DFT results

With DFT (r2SCAN), we obtain for the (11-20) face of MgHgSeTe (space group R3m) (8.9 Å film) an EA of 4.11 eV. Calculations on the S_Hf^{×} defect in a sheet of HfS2 (36-atom cell) with HSE06@PBE (remark: doubtful) yield an EA of 4.57 eV. Experiment gives TiO2 (phase not stated) an electron affinity of 4.1 eV (from conduction band minimum versus vacuum). With DFT (PBEsol), we obtain for the (001) surface of TiO2-II (space group Pbcn) (7.3 Å film) an EA of 4.48 eV. With DFT (PBEsol), we obtain for a (110) surface slab of ZnGeAs2 (about 8 Å thick, with Bi for the outermost As) an EA of 4.26 eV. Calculations on a nanosheet of InGaSe2 (space group R3m) (1 layer) with DFT-LDA (remark: doubtful) yield an EA of 4.77 eV. With HSE06@PBE, we obtain for the (010) face of SnSiO4 (space group Cmmm) (9.8 Å film) an EA of 5.44 eV. With DFT (PBEsol), we obtain for the (010) face of Tl2BiSbSe4 (space group C2/m) (8.4 Å film) an EA of 3.60 eV. With DFT-LDA, we obtain for the (11-20) face of In2AsSb (space group P3m1) (4.4 Å film) an EA of 3.70 eV. Measurements on HfO2 (phase not stated) find an electron affinity of 2.7 eV. Calculations on the (100) face of HfO2 (space group Pca21) (10.4 Å film) with HSEsol (remark: doubtful: the cells may differ in a second way, such as a distortion that only some of them made, so their differences needn't come from the stated change) yield an EA of 2.71 eV. Calculations on the (010) face of SnGeSb2Te5 (space group Cm) (12.4 Å film) with DFT (r2SCAN) yield an EA of 3.97 eV. Calculations on the (11-20) surface of α-LiAlO2 (space group R-3m) (9.8 Å film) with DFT (PBE) yield an EA of 2.30 eV. Calculations on the (001) surface of Na2S (space group Pnma) (16.6 Å film) with DFT (PBEsol) yield an EA of 2.01 eV.